{"formula": "S solute at the hcp Ru Σ7 (0001) twist grain boundary", "case": "substituting on the most open Ru site, one solute atom per 1.33 nm²", "xc": "DFT-r2SCAN", "remark": "this method missed its lab check", "segregation energy relative to a substitutional site in bulk Ru (negative = favorable segregation) [eV]": -1.49}